First-principles data

K6Se10YZr4 (space group R3m, No. 160) was studied in r²SCAN+rVV10, where its volume equals 27 Å³/atom.
Within DFT-r2SCAN, MnN8U4 (space group I4/mmm, No. 139) is found to have a volume of 12 Å³/atom.
In3PbPt2 (space group Pn-3m, No. 224) was studied in DFT-PBEsol, where its volume equals 22 Å³/atom.
tin tetraborate (space group Pmn2_1, No. 31) was studied in DFT-HSE06, where its volume equals 9 Å³/atom.